| crystal | case | functional | remark | calculated electronic band gap of the thin slab prior to the step, with surface states included [eV] | highest occupied orbital energy of the initial slab on the absolute vacuum scale [eV] | E_LUMO (slab, before reaction, vs. vacuum) [eV] |
|---|---|---|---|---|---|---|
| a-Si3N4 surface model with 4.3 NH2 sites and 4.3 NH sites per nm² | etch step (*N)2SiF2 + HF(g) + NH3(g) → (*N)SiF3 + *NH + NH3(g) (HF breaking the Si-N back bond, with NH3 as the proton's relay; once the site has reacted with 1 HF; the site also has a dative bond to *NH), at the Si that starts bonded to F at 1.64, F at 1.68, N at 1.86, N at 1.96 and N at 1.96 Å, whose 1.86 Å bond breaks, 1.16 nm² cell | HSE06-D3(BJ)//r²SCAN+rVV10 | one patch of a glass that a learned potential made; one site of one small amorphous model; the surface is metastable, as it has a lower form | 4.63 | -5.87 | -1.24 |